First-principles data

Formula; System; Method; r(Ir-O), bond formed, in the product geometry [angstrom]
hydroxylated monoclinic HfO2(-111), with 2.3 terminal OH and 2.3 bridging OH per nm²; reaction O-H* + Ir(acac)3 → O-Ir(acac)2* + Hacac (first ligand exchange), 1.31 nm² cell; r2SCAN+rVV10; 1.87